DFT results

Compound; Case; Theory; Remark; Initial-state O 1s core-level shift (CLS) from the mean O binding energy in the defect-free film [eV]; Initial-state O 1s core-level binding energy shift relative to the same atom in the defect-free structure [eV]
amorphous InGaZnO4 with a low mass density of 5.53 g cm⁻³; "O atom (bonded to 1 In, 1 Ga and 2 Zn; 3.42 Å from the defect) at an O vacancy (charge +2; the missing O was bonded to 1 Ga and 3 Zn; nearest metals Ga at 2.3 Å, Zn at 2.6 Å, Zn at 3.1 Å, Zn at 3.5 Å and Ga at 3.6 Å)"; r2SCAN meta-GGA; "not checked against measurements; a learned potential made the glass; without the cell's charged background, about 0.2 eV higher per unit of positive charge; with the core hole its sign may differ"; 0.71; 0.39